DFT results

amorphous InGaZnO4 of low density (5.53 g/cm³), O atom (bonded to 1 In, 1 Ga and 2 Zn; to 1 In, 1 Ga and 1 Zn without the defect; 3.66 Å from the defect) at interstitial H (charge -1; as H on metal; nearest metals Ga at 1.7 Å, Ga at 2.0 Å, Zn at 2.9 Å, Ga at 2.9 Å and Ga at 3.4 Å) by r2SCAN (remark: such values missed their lab check; a learned potential made the glass; usually not the lowest form at this charge; includes a lasting rearrangement of the glass) -> ¹⁷O NMR quadrupolar coupling parameter C_Q -4.32 MHz, electric-field-gradient (EFG) asymmetry η 0.38
amorphous-phase Ga2O3, O atom (bonded to 3 Ga at 1.85 to 1.92 Å), defect-free, quenched sample 3 by HSE06 on r2SCAN geometries (remark: such values missed their lab check; a learned potential made the glass) -> ¹⁷O NMR quadrupolar coupling parameter C_Q 4.68 MHz
amorphous ternary oxide containing indium and zinc in a mole ratio of 1 to 1, O atom (bonded to 3 In and 1 Zn at 2.00 to 2.26 Å), defect-free, quenched sample 4 by r2SCAN (remark: such values missed their lab check; a learned potential made the glass) -> ¹⁷O NMR quadrupolar coupling parameter C_Q -1.23 MHz, electric-field-gradient (EFG) asymmetry η 0.56
amorphous InGaZnO_x (In/Ga/Zn molar ratio 4/2/3), O atom (bonded to 2 In and 1 Ga at 1.82 to 2.15 Å), defect-free, quenched sample 4 by LAK on r2SCAN geometries (remark: such values missed their lab check; a learned potential made the glass) -> ¹⁷O NMR quadrupolar coupling parameter C_Q 4.07 MHz
amorphous In2O3, O atom (bonded to 5 In; to 4 In without the defect; 3.71 Å from the defect) at an O vacancy holding one H (charge +1; as H on metal; the missing O was bonded to 4 In; nearest metals In at 2.0 Å, In at 2.5 Å, In at 2.6 Å, In at 3.0 Å and In at 3.7 Å) by r2SCAN (remark: such values missed their lab check; a learned potential made the glass; the sign means little, as η is near 1) -> ¹⁷O NMR quadrupolar coupling parameter C_Q 1.86 MHz, electric-field-gradient (EFG) asymmetry η 0.98
amorphous In-Ga oxide (In:Ga = 1:1), O atom (bonded to 4 In; 3.39 Å from the defect) at an O vacancy (charge +2; the missing O was bonded to 2 In and 1 Ga; nearest metals In at 2.1 Å, Ga at 2.5 Å, In at 2.6 Å, In at 3.2 Å and In at 3.3 Å) by LAK on r2SCAN geometries (remark: such values missed their lab check; a learned potential made the glass; includes a lasting rearrangement of the glass) -> ¹⁷O NMR quadrupolar coupling parameter C_Q 2.19 MHz
amorphous ternary oxide containing indium and zinc in a mole ratio of 1 to 3, O atom (bonded to 1 In and 4 Zn; 2.91 Å from the defect) at an O vacancy holding one H (charge -1; as H on metal; the missing O was bonded to 1 In and 3 Zn; nearest metals Zn at 2.0 Å, Zn at 2.1 Å, Zn at 2.4 Å, In at 2.5 Å and Zn at 3.1 Å) by HSE06 on r2SCAN geometries (remark: such values missed their lab check; a learned potential made the glass; it may ionize in a larger cell; metals trap two of the electrons, and in HSE06 such forms are almost never as stable as charge +1; includes a lasting rearrangement of the glass) -> ¹⁷O NMR quadrupolar coupling parameter C_Q 1.83 MHz
amorphous InGaZnO_x (In/Ga/Zn molar ratio 3/1/1), O atom (bonded to 3 In at 2.06 to 2.08 Å), defect-free, quenched sample 4 by LAK on r2SCAN geometries (remark: such values missed their lab check; a learned potential made the glass) -> ¹⁷O NMR quadrupolar coupling parameter C_Q 4.85 MHz
amorphous InGaZnO_x (In/Ga/Zn molar ratio 2/1/1), O atom (bonded to 2 In and 1 Ga; 3.50 Å from the defect) at an O vacancy (charge 0; the missing O was bonded to 3 In and 1 Zn; nearest metals Zn at 1.7 Å, In at 1.8 Å, In at 2.2 Å, In at 2.6 Å and Zn at 3.5 Å) by LAK on r2SCAN geometries (remark: such values missed their lab check; a learned potential made the glass) -> ¹⁷O NMR quadrupolar coupling parameter C_Q 4.31 MHz
amorphous In-Zn oxide (In:Zn = 1:2), O atom (bonded to 1 In and 3 Zn; 3.53 Å from the defect) at interstitial H (charge +1; as a hydroxyl; nearest metals Zn at 2.5 Å, Zn at 2.5 Å, In at 2.7 Å, In at 2.9 Å and Zn at 3.1 Å) by HSE06 on r2SCAN geometries (remark: such values missed their lab check; a learned potential made the glass; includes a lasting rearrangement of the glass) -> ¹⁷O NMR quadrupolar coupling parameter C_Q -3.54 MHz
amorphous InGaZnO_x (In/Ga/Zn molar ratio 3/1/2), O atom (bonded to 2 In and 1 Zn; 3.33 Å from the defect) at an O vacancy (charge +2; the missing O was bonded to 1 In, 2 Ga and 1 Zn; nearest metals Zn at 2.0 Å, In at 2.1 Å, Ga at 2.2 Å, Ga at 2.3 Å and In at 3.7 Å) by HSE06 on r2SCAN geometries (remark: such values missed their lab check; a learned potential made the glass; includes a lasting rearrangement of the glass) -> ¹⁷O NMR quadrupolar coupling parameter C_Q 5.83 MHz
amorphous InGaZnO_x (In/Ga/Zn molar ratio 1/3/6), O atom (bonded to 4 Zn; 3.84 Å from the defect) at interstitial H (charge -1; as a hydroxyl; nearest metals Zn at 2.4 Å, Zn at 2.5 Å, Ga at 2.8 Å, Ga at 2.9 Å and Zn at 2.9 Å) by r2SCAN (remark: such values missed their lab check; a learned potential made the glass; it may ionize in a larger cell; metals trap two of the electrons, and in HSE06 such forms are almost never as stable as charge +1) -> ¹⁷O NMR quadrupolar coupling parameter C_Q -2.13 MHz, electric-field-gradient (EFG) asymmetry η 0.77
amorphous InGaZnO_x (In/Ga/Zn molar ratio 10/1/1), O atom (bonded to 3 In; 2.93 Å from the defect) at an O vacancy holding one H (charge +1; as H on metal; the missing O was bonded to 3 In and 1 Zn; nearest metals In at 2.1 Å, In at 2.2 Å, Zn at 2.4 Å, In at 2.8 Å and In at 3.4 Å) by LAK on r2SCAN geometries (remark: such values missed their lab check; a learned potential made the glass) -> ¹⁷O NMR quadrupolar coupling parameter C_Q 4.99 MHz
amorphous InGaZnO_x (In/Ga/Zn molar ratio 5/1/6), O atom (of a hydroxyl; neighbours Zn at 2.10 Å (which has 4 O), In at 2.28 Å (5 O), In at 2.36 Å (6 O); H at 0.998 Å; 1.0 Å from the defect) at interstitial H (charge +1; as a hydroxyl; nearest metals Zn at 2.5 Å, In at 2.6 Å, In at 2.7 Å, In at 3.1 Å and Ga at 3.2 Å) by LAK on r2SCAN geometries (remark: such values missed their lab check; a learned potential made the glass) -> ¹⁷O NMR quadrupolar coupling parameter C_Q -4.24 MHz, electric-field-gradient (EFG) asymmetry η 0.46
amorphous ternary oxide containing gallium and zinc in a mole ratio of 1 to 5, O atom (bonded to 1 Ga and 2 Zn; 3.98 Å from the defect) at interstitial H (charge +1; as a hydroxyl; nearest metals Zn at 2.6 Å, Zn at 2.7 Å, Zn at 2.8 Å, Zn at 3.0 Å and Zn at 3.0 Å) by r2SCAN (remark: such values missed their lab check; a learned potential made the glass; includes a lasting rearrangement of the glass) -> ¹⁷O NMR quadrupolar coupling parameter C_Q 4.66 MHz, electric-field-gradient (EFG) asymmetry η 0.83
amorphous ternary oxide containing indium and gallium in a mole ratio of 1 to 2, O atom (bonded to 2 In and 1 Ga at 1.82 to 2.15 Å) (the higher in coupling of 2 such), defect-free, quenched sample 2 by LAK on r2SCAN geometries (remark: such values missed their lab check; a learned potential made the glass) -> ¹⁷O NMR quadrupolar coupling parameter C_Q 4.60 MHz
amorphous InGaZnO_x (In/Ga/Zn molar ratio 2/2/1), O atom (bonded to 4 In at 2.06 to 2.34 Å), defect-free, quenched sample 4 by r2SCAN (remark: such values missed their lab check; a learned potential made the glass) -> ¹⁷O NMR quadrupolar coupling parameter C_Q -2.26 MHz, electric-field-gradient (EFG) asymmetry η 0.44
amorphous In-Ga-Zn oxide (In:Ga:Zn = 4:1:1), O atom (bonded to 2 In and 2 Zn; to 2 In, 1 Ga and 1 Zn without the defect; 2.95 Å from the defect) at an O vacancy (charge +2; the missing O was bonded to 3 In and 1 Zn; nearest metals In at 2.4 Å, In at 2.6 Å, Zn at 2.6 Å, In at 2.7 Å and In at 3.3 Å) by HSE06 on r2SCAN geometries (remark: such values missed their lab check; a learned potential made the glass) -> ¹⁷O NMR quadrupolar coupling parameter C_Q 3.59 MHz
amorphous ternary oxide containing indium and gallium in a mole ratio of 2 to 1, O atom (bonded to 2 In and 2 Ga at 1.86 to 2.44 Å), defect-free, quenched sample 2 by r2SCAN with semicore states (remark: such values missed their lab check; a learned potential made the glass) -> ¹⁷O NMR quadrupolar coupling parameter C_Q 2.57 MHz
amorphous In-Ga oxide (In:Ga = 1:5), O atom (bonded to 1 In and 2 Ga; 3.36 Å from the defect) at interstitial H (charge +1; as a hydroxyl; nearest metals Ga at 2.3 Å, Ga at 2.4 Å, Ga at 2.5 Å, In at 3.1 Å and In at 3.2 Å) by LAK on r2SCAN geometries (remark: such values missed their lab check; a learned potential made the glass) -> ¹⁷O NMR quadrupolar coupling parameter C_Q 4.95 MHz
amorphous InGaZnO_x (In/Ga/Zn molar ratio 5/1/3), O atom (bonded to 2 In, 1 Ga and 1 Zn; 3.69 Å from the defect) at interstitial H (charge +1; as a hydroxyl; nearest metals Zn at 2.4 Å, In at 2.7 Å, Ga at 2.8 Å, In at 2.8 Å and Zn at 3.0 Å) by r2SCAN (remark: such values missed their lab check; a learned potential made the glass) -> ¹⁷O NMR quadrupolar coupling parameter C_Q -1.21 MHz, electric-field-gradient (EFG) asymmetry η 0.63